Simulation summary

* hexagonal ZrP (P63/mmc): DFT (r2SCAN) net spin moment 0.0 Bohr magnetons per atom
* FeTe (Amm2): DFT (r2SCAN) net spin moment 0.0 Bohr magnetons per atom
* Ba3AsN (P63/m): r2SCAN+rVV10 net spin moment 0.0 Bohr magnetons per atom
* KLaWH9 (P-6m2): DFT (r2SCAN) net spin moment 0.0 Bohr magnetons per atom
* Th4MoRuC4 (Cmmm): DFT (r2SCAN) net spin moment 0.0 Bohr magnetons per atom
* AgCa2YS4 (Cmmm): DFT (r2SCAN) net spin moment 0.0 Bohr magnetons per atom
* Ba2PbWO6 (C2/m): hybrid DFT (HSE06) net spin moment 0.0 Bohr magnetons per atom
* RbBaBr3 (R3c): r2SCAN+rVV10 net spin moment 0.0 Bohr magnetons per atom